First-principles data

- YScPd(101̄0) in P6̄2m, 12.2 Å slab: PET-OMAD-S (machine-learned potential) surface energy 1.2 J m-2
- ErSnGe in Cmcm: r²SCAN calculated band-gap energy 0.0 eV
- Fe₁₅Si in Pm3̄m, neutral iron monovacancy (V_{Fe}) (site 4 of 4), 32-atom cell, Fe-rich growth conditions: GGA-PBEsol formation energy 2.2 eV
- Cu₂InFeSe₄(100) in I4̄2m, 14.1 Å slab: GGA-PBEsol calculated band-gap energy 0.0 eV
- Cs2PdTeSe in Pmc21: r2SCAN+D3(BJ) formation energy per atom -1.0 eV/atom
- W₂SeTe₃ in P6̄m2, bismuth at the tungsten position (Bi_{W}) (site 1 of 3), 1/12 substitution: HSE (remark: doubtful: a missing or small moment may come from starting with too little spin, or none) calculated ε(lowest unoccupied) − ε(highest occupied) 0.000 eV, total spin moment per cell 0.000 μB, largest local spin magnetic moment μ_spin 0.000 μB
- Ba2AgSbO6 in I4/m: r²SCAN K_0 113 GPa
- U₂Co₃Si(101̄0) in P6₃/mmc, 8.7 Å slab: LDA total magnetic moment per atom 0.2 μ_B/atom
- tetragonal PbTiO3 in P4mm, Re substituting for Pb, 1 in 8: HISS calculated ε(lowest unoccupied) − ε(highest occupied) 1.446 eV, total spin moment per cell 3 μB, largest local spin magnetic moment μ_spin 1.664 μB
- Pb₄Ti₂ZrSnO₁₂ in Fmm2: r²SCAN (remark: doubtful) hole effective mass m_h* harmonically averaged over directions 0.605 m_e
- Sn₃Ge₂Se₁₀ in C2/m, sheet, 2 ML: rVV10 E_vac − E_VBM 6.0 eV
- NaLiPo in P4/nmm, antimony at the polonium position (Sb_{Po}), 1/8 substitution: DD-RSH-CAM (remark: doubtful) total spin moment per cell 1 μB, largest local spin magnetic moment μ_spin 0.357 μB
- RhPdAgIn in F-43m: r²SCAN electronic DOS in a window of about ±0.2 eV centered on the Fermi energy 0.202 states/eV per atom, average Fermi velocity 8.897 10⁵ m/s
- InSbO₃(112̄0) in R3m, 5.9 Å slab: r²SCAN (remark: doubtful: the cells may differ in a second way, such as a distortion that only some of them made, so their differences needn't come from the stated change) EA 3.5 eV
- NaLi₂LaP₂(112̄0) in P3̄m1, 10.7 Å slab: BLYP+D3 EA 2.2 eV
- tantalum ditelluride, vanadium at the tantalum position in a sheet, 1/12 substitution: r²SCAN WF 5.0 eV
- Zr₂Sn₃S₅Se₅ in P3m1, neutral zirconium monovacancy (V_{Zr}) (next to 3 S and 3 Se), 45-atom supercell: rVV10 calculated widest band gap in the vicinity of the Fermi level 0.309 eV, calculated ε(lowest unoccupied) − ε(highest occupied) 0.309 eV
- TaCoCuAl in P4mm, (110) surface, 6.0 Å film: HSE electronic DOS in a window of about ±0.2 eV centered on the Fermi energy 0.518 states/eV per atom
- CoMnS₃(010) in P2₁/m, 9.8 Å slab: MACE-MPA-0 (machine-learned potential) surface energy 0.5 J m-2
- CoAl₃ in P6₃/mmc: r2SCAN+SOC calculated band-gap energy 0.0 eV
- Ga₅As₃Se₃ in Pmm2, mercury at the gallium position (Hg_{Ga}) (next to 3 As and 1 Se), 1/30 substitution: SevenNet-0 (machine-learned potential) substitution energy E_sub 0.9 eV
- scandium vanadate(010) in P2/c, 15.6 Å slab: HSE E_vac − E_VBM 8.6 eV
- La2Y2Sn2O in I4/mmm, neutral O interstitial, 35-atom cell, from the pure elements: r²SCAN formation energy -5.1 eV
- PdPtGe in P6₃mc: r²SCAN calculated band-gap energy 0.0 eV